Simulation summary

* amorphous In-Ga-Zn oxide (In:Ga:Zn = 3:2:1), In atom (bonded to 6 O; 3.45 Å from the defect) at an O vacancy (charge +2; the missing O was bonded to 1 In, 1 Ga and 2 Zn; nearest metals Ga at 2.3 Å, Zn at 2.3 Å, Zn at 2.5 Å, In at 2.6 Å and Zn at 3.1 Å): DFT (r2SCAN) (remark: not checked against measurements; a learned potential made the glass; without the cell's charged background, about 0.2 eV higher per unit of positive charge; with the core hole its sign may differ) initial-state In 1s binding-energy shift (relative to its element's mean in the defect-free film) 0.38 eV, initial-state In 1s binding-energy shift (relative to the same atom without the defect) 0.16 eV
* TiI4 on Si-terminated C54 TiSi2(111) with 5.9 preadsorbed I atoms per nm², slab cell with a surface area of 1.36 nm²: RPBE//rev-vdW-DF2 (remark: the same calculation in rev-vdW-DF2 missed its lab check on clean surfaces; an adsorbed state may be short-lived; the layer has a lower arrangement that the search missed; it binds differently on the clean surface) change in adsorption energy from the clean surface (positive if weaker) 0.43 eV
* Ti-site W dopant at a head-to-tail 90° domain wall on the (101) plane of tetragonal PbTiO3, defect at (0.5, 0.5, 0.5) in the nonpolar prototype cell, charge +2, areal density on the wall of 1 per 89 Å²: r2SCAN+rVV10 (remark: not checked against measurements; the periodic cell distorts the wall's potential step; uncorrected for its images' field, which can attract the wall; a lower bound) highest overall climb for the wall to pass the defect (easier direction) 0.161 eV, highest overall climb for the wall to pass the defect (harder direction) 0.265 eV
* the reaction Ti(CH3CH(CH3)O)4(g) + 3 [Al(CH3)2Cl]2(g) → Al3Ti(s) + 3 Al(CH3)Cl2(g) + 4 CH3CHCH2(g) + 5/3 CH3CCH(g) + 4 CO(g) + 73/6 H2(g): optB88-vdW//rev-vdW-DF2 (remark: this method missed its lab check, putting depositions too far uphill) electronic reaction energy 23.35 eV, reaction free energy with each gas at 1 bar (200 °C) 7.03 eV, reaction free energy with each gas at 1 bar (300 °C) 4.23 eV, reaction free energy with each gas at 1 bar (400 °C) 1.44 eV
* CuYP2Se6 monolayer isostructural with monolayer CuInP2S6, in a form with the mobile ion in the middle plane, moved towards the phosphorus, on the polar form's lattice: DFT (r2SCAN) (remark: not checked against measurements) energy relative to the polar form 53.83 meV per 10-atom cell
* sinoite (Si2N2O), defect pair of a B substitutional on Si and a N-on-O antisite, charge -1, spin 1/2, about C1 symmetry, nucleus: N with 3 Si at 1.71 to 1.74 Å, 2.72 Å from the atom with the most spin: DD-PBE0 on HSE06 geometries isotropic ¹⁴N hyperfine coupling a 8.35 MHz, axial ¹⁴N hyperfine coupling b (A∥ = a + 2b) 1.95 MHz, quadrupole coupling eQVzz/h of ¹⁴N -2.16 MHz, net spin on the atom (in its Voronoi cell) 0.033 electrons
* hexagonal 2H-WSe2 (P63/mmc) with Se sites 2.08% occupied by Te (6.7×10²⁰ dopants/cm³), layered bulk, periodic dopants (q = 0), undoped r2SCAN+rVV10 cell, w/o SOC: r2SCAN on r2SCAN+rVV10 geometries (remark: not checked against measurements) energy of the conduction valley at 0.25 of the way from K to H relative to the band edge (undoped host) 0.255 eV, change on doping in the energy of the conduction valley at 0.25 of the way from K to H relative to the band edge 0.026 eV, depth of the valence valley at K below the valence band edge (undoped host) 0.225 eV, change on doping in the depth of the valence valley at K below the valence band edge -0.010 eV
* an Al vacancy near the interface of Si3N4 on the polar faces of Al0.25Ga0.75N, 1.4 Å into the Al0.25Ga0.75N from interface 2, the N face, (000-1), of Al0.25Ga0.75N against Si3N4, at a site bonded to 4 N: hybrid DFT (HSE06) (remark: one site in one model; includes a wider rearrangement of the stack; not converged with the cell's size; this method missed its lab check) transition level above valence band of Al0.25Ga0.75N (-1/-2) 2.05 eV, transition level below conduction band of Al0.25Ga0.75N (-1/-2) 1.67 eV, transition level above valence band of amorphous Si3N4 (-1/-2) 1.58 eV, transition level below conduction band of amorphous Si3N4 (-1/-2) 2.87 eV, transition level above valence band of Al0.25Ga0.75N (-2/-3) 2.33 eV, transition level below conduction band of Al0.25Ga0.75N (-2/-3) 1.39 eV
* m-ZrO2, Ni substitutional on Zr, charge +1, spin 1/2, about C1 symmetry, nucleus: Zr with 7 O at 2.04 to 2.42 Å, 2.42 Å from the atom with the most spin: r2SCAN on HSE06 geometries (remark: a lower, rearranged state exists) net spin on the atom (in its Voronoi cell) -0.010 electrons
* bare Ta(110) slab, surface Ta atom (bonded to 10 Ta, and to C and O of the adsorbate; 0.1 Å above the adsorbate-free surface's top heavy atom) beside intact adsorbed HCOOH, surface coverage 0.81 nm⁻²: RPBE ΔSCF on r2SCAN+rVV10 geometries core-level Ta 4f7/2 binding energy (from the Fermi level, calibrated to one measured line) 22.13 eV, core-level Ta 4f7/2 binding-energy shift (relative to the substrate's own line) 0.57 eV
* Rh atom dissolved interstitially in amorphous SrTiO3, charge state q = 0, lowest-energy site per supercell, averaged over supercells: PBEsol on r2SCAN geometries (remark: not checked against measurements; a learned potential made the glass) solution energy (against bulk Rh) 2.67 eV, solution energy (against a free Rh atom) -4.00 eV
* InP, Ge substitutional on In, charge state +1: r2SCAN + T-matrix (remark: not checked against measurements; the defect's scattering is probably a little low; a charged defect's resonance can depend on the cell's size) lowest resonant phonon-scattering frequency (sharp or broad, from the scattering phase shifts) 2.9 THz